{"formula": "trigonal Na2ThP2", "sg": "P-3m1", "xc": "r²SCAN", "electron effective mass [electron masses]": 0.79}
{"formula": "orthorhombic SrLaAgSe3", "sg": "Pnma", "xc": "r2SCAN+rVV10", "hole mass (along b) [m_e]": 1.2, "hole mass (along c) [m_e]": 1.3, "hole mass (along a) [m_e]": 1.8}